Simulation summary

According to transition-state theory on ωB97M-V//r2SCAN+rVV10, pentakis(dimethylamido)tantalum adsorbed on a full inhibitor layer of bis(dimethylamino)dimethylsilane (bound by SiMe2(NMe2)2 + H* → SiC4H12N* + C2H7N; 2.1 per nm²), less one molecule per cell, on a-SiO2 with a surface OH coverage of 4.1 per nm² (A = 1.45 nm², P = 10 Pa) (remark: not checked against measurements; one patch of a glass that a learned potential made; the reference layer relaxed to a lower form; the slab has a lower form; with estimated vibrations) has a log10 of the equilibrium fractional coverage by the intact molecule, ignoring reactions (250 °C) of -7.4.